First-principles data

## solid Al(CH2tBu)2(acac) (CH2tBu has SMILES CC(C)(C)[CH2-]), molecular crystal, space group P-1, 2 formula units per primitive cell, hypothetical packing copied from the In analogue
rev-vdW-DF2 results
mean distance between bonded aluminum and oxygen atoms: 1.855 angstrom
mean distance between bonded aluminum and carbon atoms: 1.989 angstrom
closest approach of carbon and hydrogen atoms in different molecules: 2.65 angstrom
intermolecular d_min(H···H): 2.19 angstrom
closest approach of oxygen and hydrogen atoms in different molecules: 2.74 angstrom
closest approach of aluminum and oxygen atoms in different molecules: 3.60 angstrom

## otherwise H-covered 4H-SiC(0001) with bilayer steps, reaction BH2* → BH* + H* (decomposition of an adsorbed fragment; the group's H moves to a surface C atom that is two bonds from its site) at two neighbouring atoms of a step's edge (C-BH2 and bare C), 2.62 nm² cell
transition-state theory on HSE06-D3(BJ)//r²SCAN+rVV10 results
remark: r2SCAN+rVV10 missed its lab check on barriers
common logarithm of the reaction rate constant over the barrier (s⁻¹) at T = 1100 °C: 9.9
common logarithm of the reaction rate constant over the barrier (s⁻¹) at T = 1350 °C: 10.4
common logarithm of the reaction rate constant over the barrier (s⁻¹) at T = 1600 °C: 10.7

## the gas-phase dissociation MeCH=NH → CH2CHNH + H, parent molecule: ethanimine
r²SCAN-D4//ωB97X-D3(BJ) results
remark: not checked against measurements
bond strength (BDE, 0 K): 3.64 eV

## C at the Σ7 (111) twist grain boundary in fcc Cu, one solute atom per 1.16 nm²
PBEsol results
remark: only its sign in r2SCAN was checked against measurements
effect of solute on work of separation, per solute atom, Rice-Wang (positive = cohesion-enhancing, negative = embrittling), ground-state solute site on either fracture surface: 0.28 eV

## the gas-phase dissociative ionization e⁻ + SiH2Cl → SiH2 + Cl⁺ + 2 e⁻
r²SCAN-D4//ωB97X-D3(BJ) results
remark: not checked against measurements
thermochemical threshold at 0 K: 17.07 eV

## 180° domain wall on (010) in polar orthorhombic (Pca21) Hf₀.₇₅₀Ce₀.₂₅₀O₂, tetragonal component conserved, polar layers matched across the boundary, one sample of random alloy disorder on 216 sites
HSE06 on r²SCAN+rVV10 geometries results
remark: not checked against measurements; the walls aren't all flat
areal energy density of the domain wall: 84 mJ/m²

## gaseous [AlBr3]2, name: aluminium tribromide dimer
ωB97M-V//ωB97X-D3(BJ) results
Br 4p character of the orbital vacated on vertical ionization: 99 %
hole-orbital RMS radius (vertical ionisation): 2.4 angstrom

## gallium mononitride, W_Ga, μ_tot(q = +3) = 0 μB, μ_tot(q = +2) = 1 μB
HISS results
mass-weighted displacement ΔQ between charge states +3 and +2: 1.46 amu^½ Å
maximum atomic displacement between charge states +3 and +2: 0.08 angstrom

## SiBr₂I* on Si-terminated Mo₃Si(110)
rev-vdW-DF2 results
shortest Si–Mo bond length between adsorbate and surface: 2.46 angstrom
nearest-neighbour distance from adsorbate Si to surface Si: 2.93 angstrom
shortest Br–Mo bond length between adsorbate and surface: 2.83 angstrom
shortest I–Mo bond length between adsorbate and surface: 2.99 angstrom
longest Br-Si bond length in the adsorbate: 2.43 angstrom
internal Si-I bond length of the adsorbate: 2.71 angstrom

## ion-pair production in the gas phase (e + NHCl → NH⁺ + Cl⁻ + e)
B2GP-PLYP-D3(BJ)//ωB97X-D3(BJ) results
remark: not checked against measurements; a ground state's spin is unsure
thermochemical threshold at 0 K: 12.53 eV

## free pair of neutral cobalt and hafnium atoms, lowest electronic state found, relative to the separated-atom limit
scalar-relativistic r²SCAN results
remark: not checked against measurements
two-body interaction energy at 0.7 Å separation: 676.8 eV
two-body interaction energy at 0.8 Å separation: 371.9 eV
two-body interaction energy at 0.9 Å separation: 210.2 eV

## H interstitial near the Si₄O₅N₂–Si(001) interface, bonded to 2 Si (charge +1) or 1 Si (charge -1), 8.2 Å into Si from interface 2
HISS results
remark: one site in one model; the same calculation in HSE06 missed its lab check
defect effective U parameter centered on charge state 0: -0.12 eV